DFT results

- bcc Mo Σ13 (510)[001] symmetric tilt grain boundary containing Ti, substituting on the most open Mo site, one solute atom per 0.76 nm²: DFT (r2SCAN) (remark: this method missed its lab check) energy of the segregated solute minus that of the solute on a substitutional site in bulk Mo -0.11 eV